Computed values

compound; method; volume added by the dopant [Å³]; energy left once the dopant is taken out [eV]; volume change left once the dopant is taken out, in size [Å³]
antimony replacing silicon at site 2 (surrounded by 1 Ti and 4 Si) in atomic plane 2 of sample 26 of an amorphous Ti₀.₅₀Si₀.₅₀ contact on silicon; DFT (r2SCAN); 10.5; 0.00018; 0.20